PBEsol gives HfZr4Cu (space group P4/mmm, #123) an elastic constant C33 of 139.6 GPa, an elastic constant C44 of 55.19 GPa, a Drude plasma energy (mean over directions) of 3.833 eV, a Drude plasma energy (in the basal plane) of 4.116 eV, a resistivity times mean free path, ρλ (mean over directions) of 11.37 10⁻¹⁶ Ω m² and a resistivity times mean free path, ρλ (in the basal plane) of 9.834 10⁻¹⁶ Ω m². PBEsol gives SrPtGa2Si (space group I4mm, #107) an elastic constant C33 of 146.3 GPa, an elastic constant C44 of 39.11 GPa, a Drude plasma energy (mean over directions) of 5.354 eV, a Drude plasma energy (in the basal plane) of 5.405 eV, a Drude plasma energy (along c) of 5.250 eV and a resistivity times mean free path, ρλ (mean over directions) of 12.85 10⁻¹⁶ Ω m². PBEsol predicts that YAlO2S (space group P4mm) has an elastic constant C33 of 177.4 GPa, an elastic constant C44 of 48.37 GPa, a Poisson's ratio (Hill average) of 0.268, a longitudinal speed of sound in a polycrystal of 7.243 km/s, a transverse speed of sound in a polycrystal of 4.081 km/s and an elastic Debye temperature of 556.0 K. HSE06 predicts that TaNbW6 (space group P4/mmm, #123) has an elastic constant C33 of 507.0 GPa, an elastic constant C44 of 110.8 GPa, a Poisson's ratio (Hill average) of 0.310, a longitudinal speed of sound in a polycrystal of 5.153 km/s, a transverse speed of sound in a polycrystal of 2.702 km/s and an elastic Debye temperature of 355.5 K. PBEsol gives Ti3Mo3RhCu (space group R3, #146) an elastic constant C33 of 290.1 GPa, an elastic constant C44 of 112.2 GPa, a Poisson's ratio (Hill average) of 0.312, a longitudinal speed of sound in a polycrystal of 6.209 km/s, a transverse speed of sound in a polycrystal of 3.246 km/s and an elastic Debye temperature of 441.0 K. LDA predicts that Cu2ThSb2 (space group P-3m1, #164) has an elastic constant C33 of 140.5 GPa, an elastic constant C44 of 2.04 GPa and a Poisson's ratio (Hill average) of 0.403. PBEsol gives K2Cd2F4BrCl (space group I4mm, #107) an elastic constant C33 of 27.81 GPa, an elastic constant C44 of 6.81 GPa, a Poisson's ratio (Hill average) of 0.362, a longitudinal speed of sound in a polycrystal of 3.406 km/s, a transverse speed of sound in a polycrystal of 1.585 km/s and an elastic Debye temperature of 190.1 K. PBEsol predicts that Mg4NiGa (space group I422, #97) has an elastic constant C33 of 109.2 GPa, an elastic constant C44 of 37.28 GPa and a Poisson's ratio (Hill average) of 0.310. PBEsol predicts that LuAgO (space group P4/nmm) has an elastic constant C33 of 127.1 GPa, an elastic constant C44 of 14.27 GPa, a Poisson's ratio (Hill average) of 0.335, a longitudinal speed of sound in a polycrystal of 3.550 km/s, a transverse speed of sound in a polycrystal of 1.767 km/s and an elastic Debye temperature of 229.9 K. LDA predicts that Al2TeSe4 (space group I4/m) has an elastic constant C33 of 93.31 GPa, an elastic constant C44 of 21.34 GPa, a Poisson's ratio (Hill average) of 0.164, a longitudinal speed of sound in a polycrystal of 3.485 km/s, a transverse speed of sound in a polycrystal of 2.208 km/s and an elastic Debye temperature of 248.5 K. PBEsol predicts that ScTi5 (space group P-62m, #189) has an elastic constant C33 of 181.3 GPa, an elastic constant C44 of 45.33 GPa, a Drude plasma energy (mean over directions) of 2.917 eV, a Drude plasma energy (in the basal plane) of 3.162 eV, a Drude plasma energy (along c) of 2.352 eV and a resistivity times mean free path, ρλ (mean over directions) of 17.27 10⁻¹⁶ Ω m². PBEsol predicts that AgAu5TaNbS8 (space group P-4m2) has an elastic constant C33 of 76.79 GPa, an elastic constant C44 of 13.41 GPa, a highest zone-centre vibration of the computed cell of 382.0 cm⁻¹, an energy of mixing from Ag6TaNbS8 and Au6TaNbS8 in the P-4m2 structure of 1.248 meV/atom, a Poisson's ratio (Hill average) of 0.285 and a longitudinal speed of sound in a polycrystal of 3.152 km/s. HSE06 gives LaSiAl3 (space group I4mm, #107) an elastic constant C33 of 137.5 GPa, an elastic constant C44 of 25.03 GPa, a Poisson's ratio (Hill average) of 0.339, a longitudinal speed of sound in a polycrystal of 5.392 km/s, a transverse speed of sound in a polycrystal of 2.659 km/s and an elastic Debye temperature of 326.9 K. HSE06 predicts that YScGa (space group P4/nmm, #129) has an elastic constant C33 of 144.6 GPa, an elastic constant C44 of 46.11 GPa, a Poisson's ratio (Hill average) of 0.242, a longitudinal speed of sound in a polycrystal of 5.096 km/s, a transverse speed of sound in a polycrystal of 2.972 km/s and an elastic Debye temperature of 339.0 K. PBEsol predicts that RbCa2BO3Br2 (space group R32, #155) has an elastic constant C33 of 23.52 GPa, an elastic constant C44 of 1.67 GPa and a Poisson's ratio (Hill average) of 0.389. HSE06 predicts that CaAgMgSi2 (space group I-4m2, #119) has an elastic constant C33 of 149.2 GPa, an elastic constant C44 of 54.59 GPa, a Poisson's ratio (Hill average) of 0.218, a longitudinal speed of sound in a polycrystal of 5.825 km/s, a transverse speed of sound in a polycrystal of 3.499 km/s and an elastic Debye temperature of 424.8 K. PBEsol gives TiNbCuAl3 (space group R3m, #160) an elastic constant C33 of 299.7 GPa, an elastic constant C44 of 107.4 GPa, a Poisson's ratio (Hill average) of 0.199, a longitudinal speed of sound in a polycrystal of 7.388 km/s, a transverse speed of sound in a polycrystal of 4.529 km/s and an elastic Debye temperature of 605.4 K. r2SCAN predicts that Sc2Co3Ir (space group R-3m, #166) has an elastic constant C33 of 314.0 GPa, an elastic constant C44 of 81.67 GPa, a Poisson's ratio (Hill average) of 0.317, a longitudinal speed of sound in a polycrystal of 5.718 km/s, a transverse speed of sound in a polycrystal of 2.960 km/s and an elastic Debye temperature of 410.4 K. rev-vdW-DF2 gives BaPdTe (space group P-6m2) an elastic constant C33 of 71.54 GPa, an elastic constant C44 of 24.31 GPa, a Poisson's ratio (Hill average) of 0.301, a longitudinal speed of sound in a polycrystal of 3.516 km/s, a transverse speed of sound in a polycrystal of 1.877 km/s and an elastic Debye temperature of 200.9 K. PBEsol predicts that Sc2Te (space group I4/mmm) has an elastic constant C33 of 143.3 GPa, an elastic constant C44 of 33.80 GPa, a Poisson's ratio (Hill average) of 0.297, a longitudinal speed of sound in a polycrystal of 4.813 km/s, a transverse speed of sound in a polycrystal of 2.588 km/s and an elastic Debye temperature of 307.6 K. PBEsol gives CaPdSn (space group P4/nmm, #129) an elastic constant C33 of 99.03 GPa, an elastic constant C44 of 13.17 GPa, a Poisson's ratio (Hill average) of 0.340, a longitudinal speed of sound in a polycrystal of 3.665 km/s, a transverse speed of sound in a polycrystal of 1.804 km/s and an elastic Debye temperature of 209.7 K. PBEsol predicts that GaAl4As3N2 (space group R3m) has an elastic constant C33 of 208.7 GPa, an elastic constant C44 of 36.45 GPa, a Poisson's ratio (Hill average) of 0.325, a Vickers hardness (empirical estimate) of 5.371 GPa, a longitudinal speed of sound in a polycrystal of 5.807 km/s and a transverse speed of sound in a polycrystal of 2.956 km/s. PBEsol gives YScAlN3 (space group P3m1, #156) an elastic constant C33 of 428.9 GPa, an elastic constant C44 of 124.9 GPa, a Poisson's ratio (Hill average) of 0.248, a longitudinal speed of sound in a polycrystal of 8.570 km/s, a transverse speed of sound in a polycrystal of 4.959 km/s and an elastic Debye temperature of 731.4 K. HSE06 gives BaFeRhP2 (space group I-4m2, #119) an elastic constant C33 of 131.9 GPa, an elastic constant C44 of 44.00 GPa, a Poisson's ratio (Hill average) of 0.241, a longitudinal speed of sound in a polycrystal of 5.329 km/s, a transverse speed of sound in a polycrystal of 3.112 km/s and an elastic Debye temperature of 387.9 K.